DFT results

A neutral vacancy on the Fr sublattice in tetragonal PtFr<sub>2</sub>H<sub>4</sub> in I4/mmm (28-atom host supercell) was studied in GGA-PBEsol, where its calculated widest gap near the Fermi level equals 2.459 eV and its calculated gap between filled and empty levels equals 0.000 eV. Within MACE-MPA-0 (machine-learned potential), a neutral Th antisite on the K site (4-fold site) in monoclinic ThK<sub>4</sub>O<sub>4</sub> in C2/m (27-atom cell, chemical potentials of the pure elements) is found to have a defect formation energy of -2.8 eV. Within r²SCAN+SOC, Te-site I (site 2 of 4) in AuGa5Te8 in #5 (site fraction 1/16) (remark: doubtful: it includes the strain energy of another functional's geometry) is found to have a substitution energy of 0.4 eV. tetragonal Ga<sub>4</sub>Cu<sub>3</sub>Sr<sub>2</sub>Ge in P-4m2 was studied in SevenNet-0 (machine-learned potential), where its energy of formation equals -0.3 eV per atom.